Compound	Space group	Case	Theory	Computed band gap [eV]	lab value
Pb5SnS3Te3	P3m1	uniaxially strained by -1.2% along [0001]	B3LYP	1.16	-
chalcopyrite ZnSiAs2	-	-	DFT-HSE06	1.82	band gap = 1.74 eV
CoNiGe2Si2	R3m	at 5 GPa	WC	0.00	-
CH4N2Se	Pmc21	+3.6% shear strain between [100] and [001]	HISS	4.48	-
C14H12N2S4	P-1	P = 2 GPa	DD-r2SCANH	2.13	-
Au8AgSn2	C2/m	-0.5% uniaxial strain along [100]	SG4	0.00	-
Cu2RhAl3	P4/mmm	-	DFT-HSE06	0.00	-
SrPd2Si2	P4/nmm	-	HSEsol	0.00	-
TiRhCoGe	R3m	-	DFT-r2SCAN	0.51	-
C6H4Br2O2Se	Pc	P = 1.5 GPa	HSE06+D3(BJ)	3.94	-
Au8In2Sb	C2/m	-	DFT-r2SCAN	0.00	-
LiCu2TaSeS3	Ima2	-	AM05	1.81	-